hexagonal VSi$_2$ [P6$_2$22, no. 180], randomly distributed O interstitials, concentration of 12.2 per 100 lattice sites, magnetic moments initialized parallel, no lattice vibrations, isotropic average | PBEsol + Kubo-Greenwood (remark: not checked against measurements; the true value may be far higher, owing to localization; the host has few or slow carriers, so it may be off severalfold; the interstitials may not be on their most stable site; another site could change it twofold or more) | spin-resolved residual resistivity for spin aligned with the starting magnetization: 620 μΩ-cm | single-spin-channel residual resistivity ρ$_0$ (spin antiparallel to the initial magnetisation): 610 μΩ-cm
tetragonal MoSi$_2$ [I4/mmm, no. 139], random substitution of silicon by molybdenum, 9% of Si sites or 5.8 defects per 100 total sites, initial magnetic moments parallel, no phonons, isotropic average | PBEsol + Kubo-Greenwood (remark: the true value may be far higher, owing to localization; the host has few or slow carriers, so it may be off severalfold; run without spin, though such a defect may be magnetic; relaxed without spin) | spin-resolved residual resistivity for spin aligned with the starting magnetization: 790 μΩ-cm | single-spin-channel residual resistivity ρ$_0$ (spin antiparallel to the initial magnetisation): 790 μΩ-cm
cubic RuAl [Pm-3m, no. 221], anti-site disordering, LRO parameter S = 0.00 (S = 1 ordered, S = 0 random), ferromagnetic starting moments, static lattice, direction-averaged | r2SCAN + Kubo-Greenwood on PBEsol geometries (remark: not checked against measurements; a cell changed shape, which a film might not allow; it may no longer have this structure; this functional tends to overestimate metals' moments; relaxed without spin) | spin-resolved residual resistivity for spin aligned with the starting magnetization: 380 μΩ-cm | single-spin-channel residual resistivity ρ$_0$ (spin antiparallel to the initial magnetisation): 390 μΩ-cm
cubic NiAl [Pm-3m, no. 221], randomly distributed substitutional V on Al sites, 6% of Al sites or 2.8 defects per 100 total sites, initial magnetic moments parallel, no phonons, isotropic average | r2SCAN + Kubo-Greenwood on PBEsol geometries (remark: this functional tends to overestimate metals' moments) | spin-resolved residual resistivity for spin aligned with the starting magnetization: 81 μΩ-cm | single-spin-channel residual resistivity ρ$_0$ (spin antiparallel to the initial magnetisation): 57 μΩ-cm
cubic V$_3$Si [Pm-3n, no. 223], randomly located silicon vacancy defects (V_Si), 25% of Si sites or 6.2 defects per 100 total sites, initial magnetic moments parallel, no phonons, isotropic average | r2SCAN + Kubo-Greenwood on PBEsol geometries (remark: some moments ended antiparallel, which may not be the lowest order; many defects may have changed form on relaxing; this functional tends to overestimate metals' moments) | spin-resolved residual resistivity for spin aligned with the starting magnetization: 210 μΩ-cm | single-spin-channel residual resistivity ρ$_0$ (spin antiparallel to the initial magnetisation): 210 μΩ-cm
cubic Mo [Im-3m, no. 229], random substitution of molybdenum by chromium, concentration of 6.0 per 100 lattice sites, magnetic moments initialized parallel, no lattice vibrations, isotropic average | LDA + Kubo-Greenwood on PBEsol geometries (remark: the extrapolation to zero broadening is over 20% unsure) | spin-resolved residual resistivity for spin aligned with the starting magnetization: 2.2 μΩ-cm | single-spin-channel residual resistivity ρ$_0$ (spin antiparallel to the initial magnetisation): 2.2 μΩ-cm
cubic Cu [Fm-3m, no. 225], random substitution of copper by molybdenum, concentration of 12.0 per 100 lattice sites, magnetic moments initialized parallel, no lattice vibrations, isotropic average | r2SCAN + Kubo-Greenwood on PBEsol geometries (remark: this functional tends to overestimate metals' moments; relaxed without spin) | spin-resolved residual resistivity for spin aligned with the starting magnetization: 280 μΩ-cm | single-spin-channel residual resistivity ρ$_0$ (spin antiparallel to the initial magnetisation): 270 μΩ-cm
Ru2Al3 [I4/mmm], antisite disorder, long-range order parameter 0.50, where 1 is ordered and 0 random, begun with parallel moments, atoms at rest, averaged over directions | LDA + Kubo-Greenwood on PBEsol geometries (remark: not checked against measurements; a cell changed shape, which a film might not allow; relaxed without spin) | spin-resolved residual resistivity for spin aligned with the starting magnetization: 470 μΩ-cm | single-spin-channel residual resistivity ρ$_0$ (spin antiparallel to the initial magnetisation): 470 μΩ-cm